First-principles data

formula & case & theory & remark & vertical IE [eV] & first adiabatic ionization energy [eV] \\
\hline
gaseous SnH3(SiMe3) & name: trihydrido(trimethylsilyl)tin & ωB97M-V//ωB97X-D3(BJ) & not checked against measurements & 9.14 & 8.21 \\